DFT results

Calculations on a Ru(0001) B step with a triangular microfacet, Ti at every third edge position and a single Ru adatom at it with r2SCAN+rVV10 (remark: this method missed its lab check on barriers; the adatom is metastable, as it's lower once it enters or rearranges the surface; functionals disagree on its spin; the slab's magnetism may be an artefact; the added element's arrangement is assumed) yield an Eex for descent of the step (from the upper edge) of 0.243 eV.